* Rh4GaAl3 (P4/mmm): DFT-PBEsol (remark: without LO-TO splitting) highest zone-center phonon frequency 383 cm-1
* VTiTaO₆ (P4₂nm, no. 102): MACE-MPA-0 (machine-learned potential) (remark: without LO-TO splitting) highest zone-center phonon frequency 789 cm-1
* MgPtCuIn (F-43m, no. 216): optPBE-vdW (remark: without LO-TO splitting) highest zone-center phonon frequency 237 cm-1
* CuGeF6 (P-1), -1.5% biaxial strain in the (001) plane: hybrid DFT (HSE06) (remark: without LO-TO splitting) highest zone-center phonon frequency 673 cm-1
* Mo₃S₂Se₂Te₂ (P3m1, no. 156): rVV10 (remark: without LO-TO splitting) highest zone-center phonon frequency 347 cm-1
* InAl₂PAs₂ (Imm2, no. 44): DFT (r2SCAN) (remark: without LO-TO splitting) highest zone-center phonon frequency 430 cm-1
* Ti₄CoCu₃ (P4mm, no. 99): DFT-PBEsol (remark: without LO-TO splitting) highest zone-center phonon frequency 302 cm-1
* Ga₄PAs₂Sb (I-4, no. 82), -2% uniaxial strain along [110]: SevenNet-0 (machine-learned potential) (remark: without LO-TO splitting) highest zone-center phonon frequency 308 cm-1
* CsBa2TaO5 (Immm): DFT-PBEsol (remark: without LO-TO splitting) highest zone-center phonon frequency 668 cm-1
* Hg2ZnSeTe2 (Imm2), at 6 GPa: Stillinger-Weber (force field) (remark: without LO-TO splitting) highest zone-center phonon frequency 321 cm-1
* BaMgOPo (P6₃mc, no. 186), +2% biaxial strain in the (0001) plane: PET-MAD-S 1.6 (machine-learned potential) (remark: without LO-TO splitting) highest zone-center phonon frequency 616 cm-1
* Ru₂Ga₃ (I4/mmm, no. 139): hybrid DFT (HSE06) (remark: without LO-TO splitting) highest zone-center phonon frequency 248 cm-1
* CuY3N2S2 (P-4m2): MACE-MPA-0 (machine-learned potential) (remark: without LO-TO splitting) highest zone-center phonon frequency 489 cm-1
* MgPd₂Ga (P4/mmm, no. 123): DFT-PBEsol (remark: without LO-TO splitting) highest zone-center phonon frequency 293 cm-1
* InBiTa₂O₈ (P-1, no. 2): DFT (r2SCAN) (remark: without LO-TO splitting) highest zone-center phonon frequency 873 cm-1
* PdNi₂Ge₄ (R-3m, no. 166), +4.5% biaxial strain in the (0001) plane: hybrid DFT (HSE06) (remark: without LO-TO splitting) highest zone-center phonon frequency 271 cm-1